Task: estimate the PET-OMat-S (machine-learned potential) result for MnGa4 (space group Im-3m) (under biaxial strain of +1% in the (001) plane).
Answer: cell volume per atom 17.9 Å³ per atom